MgGeN2 in R3m, neutral N interstitial, 28-atom cell by PBEsol -> total spin moment per cell 1 μB, maximum local spin moment 0.258 μB
BaMgSe2 in R-3m, Bi substituting for Se, 1 in 14 by AM05 -> total spin moment per cell 0.923 μB, maximum local spin moment 0.475 μB
AlBN2 in R3m, neutral Al vacancy, 28-atom cell by LDA -> total spin moment per cell 3 μB, maximum local spin moment 0.297 μB
SnGe₄SiN₈ in C2/m, C at the N position (next to 3 Ge and 1 Si), 6.25% C-doped by r2SCAN (remark: doubtful) -> total spin moment per cell 0.942 μB
scandium gallium aluminum oxide ScGaAl₂O₆ in R3, neutral interstitial H atom, 40-atom supercell by PBEsol -> total spin moment per cell 1 μB, maximum local spin moment 0.295 μB
BiCs₂SbO₄ in C2, N at the O position (next to 1 Sb), 6.25% N-doped by PBE -> total spin moment per cell 1 μB, maximum local spin moment 0.330 μB
Be₂SiGeAs₄ in I4̄, Sb at the Si position, 1/5 substitution by LDA (remark: doubtful) -> total spin moment per cell 0.000 μB, maximum local spin moment 0.000 μB
ordered Na₀.₅Li₀.₅C in C2, neutral interstitial H atom, 24-atom supercell by RPBE -> total spin moment per cell 1 μB, maximum local spin moment 0.703 μB
ordered Mo₀.₅W₀.₅O₃ in P4mm, P at the O position (next to 1 W), 16.7% P-doped, under +1.5% (001) epitaxial strain by LDA -> total spin moment per cell 1.075 μB, maximum local spin moment 0.407 μB
wurtzite AlN in P6₃mc, C at the N position, biaxial ε∥ = +0.75% on (0001), doping level 1/18 by PBE+D3 (remark: doubtful) -> total spin moment per cell 1 μB
barium zirconium titanium oxide Ba₂ZrTiO₆ in Fm3̄m, neutral Ti vacancy, 40-atom supercell by LDA (remark: doubtful) -> total spin moment per cell 0.001 μB, maximum local spin moment 0.000 μB
NaBH4 in P42/nmc, neutral H vacancy, 24-atom cell by AM05 -> total spin moment per cell 1 μB, maximum local spin moment 0.321 μB